Simulation summary

Compound; Symmetry; System; Functional; Remark; Result; lab value
AgCNO; R-3; -; HSE; doubtful: two programs disagree under PBEsol; unit-cell parameter a 16.11 angstrom; a = 15.427, c = 5.726 Å (trigonal, single crystal, X-ray diffraction)
B2CoMo2(1 0 0) surface; Immm; film thickness 9.4 Å; r²SCAN; -; "average nearest-neighbor distance ⟨d_NN⟩ 2.049 angstrom; film thickness measured between the outermost atomic centers 7.728 angstrom; separation of the closest pair of atoms 1.815 angstrom"; -
Zr2VCoCu2; C2/m; -; MVS; -; electronic density of states near the Fermi level (within about 0.4 eV) 1.025 states/eV per atom; -
Ru2Si4Zr3; C2/m; -; GGA-PBEsol; -; ΔE_f -0.89 eV/atom; -
CeOsSi3(1 0 0) surface; I4mm; film thickness 10.4 Å; r2SCAN+rVV10; -; electronic density of states near the Fermi level (within about 0.2 eV) 0.909 states/eV per atom; -
Ba2Ga3Si(11-20) surface; P-6m2; film thickness 8.6 Å; GGA-PBEsol; -; electronic density of states near the Fermi level (within about 0.2 eV) 0.611 states/eV per atom; -
Cu5Ge; R32; -; rev-vdW-DF2; -; electronic density of states near the Fermi level (within about 0.4 eV) 0.271 states/eV per atom; -
BBrMg2N2; -; (010)-cut slab, thickness ~10 Å, Ga replacing the outermost B atoms; WC; -; CBM depth below vacuum 2.88 eV; -
Ag3Zn3In; P63/m; neutral In-on-Zn antisite, 28-atom cell; HSE; -; electronic density of states near the Fermi level (within about 0.4 eV) 0.202 states/eV per atom; -
CrMn3V4(1 1 0) surface; P4/mmm; film thickness 8.0 Å; HSE; doubtful: it includes the strain energy of another functional's geometry; surface energy σ 3.70 J/m2; -
Cs2Mn3Se4; Ibam; neutral selenium vacancy, 36-atom supercell; r²SCAN; not the ground state; "net spin magnetisation per cell 60 μB; largest local magnetic moment (spin contribution) 4.562 μB"; -
Ta4Mo3Ir; Pmmm; Hf substituting for Ta (next to 4 Ir and 4 Mo), 6.25% Hf; GGA-PBEsol; -; electronic density of states near the Fermi level (within about 0.4 eV) 0.547 states/eV per atom; -
CoSiTi; P4/nmm; neutral silicon-on-cobalt antisite defect, 24-atom supercell; r²SCAN; -; electronic density of states near the Fermi level (within about 0.4 eV) 0.573 states/eV per atom; -
AlNZr3; Cmcm; -; GGA-PBEsol; -; electronic density of states near the Fermi level (within about 0.4 eV) 0.616 states/eV per atom; -
Au2GdSi2; I4/mmm; -; GGA-PBEsol; -; "electronic density of states near the Fermi level (within about 0.2 eV) 0.337 states/eV per atom; electron spin polarization in an energy window around E_F -24.60 %; largest local magnetic moment (spin contribution) 6.949 μB"; -
LaLuO6Sc2; Imm2; substitutional yttrium impurity at the scandium site, 1/6 substitution; HSE; -; "computed maximum bandgap in the neighbourhood of the Fermi energy 5.409 eV; computed energy separation between the highest filled and lowest empty states 5.409 eV"; -